Simulation summary

* one O2 molecule on free-standing monolayer h-BN with a ten-atom hole (two fused rings) whose 8 rim atoms each carry one H, the relaxed defect's two sides differ, and one is called the upper: RPBE-D3(0) on r2SCAN+rVV10 geometries (remark: r2SCAN+rVV10 missed its lab check on the few such cases measured; the molecule can also react with the sheet; partly strain, at r2SCAN+rVV10's lattice constant; only a gas that has settled in a well meets a barrier) ΔETS for permeation (vs. free gas) -0.069 eV